DFT results

trigonal Se4TaTe2Ti2 (space group #156) by rev-vdW-DF2 → DOS within ~0.2 eV of EF 0.836 states/eV per atom